[SG4] Zr-Pt-In compound ZrPtIn [F-43m, #216], (110) surface, d_slab = 6.7 Å: DOS within ~0.2 eV of E_F = 1.293 states/eV per atom
[HSE06 hybrid DFT] PdNiGe₂ (palladium nickel germanide) [P2₁/m, #11], (010) surface, d_slab = 3.5 Å: DOS within ~0.2 eV of E_F = 0.355 states/eV per atom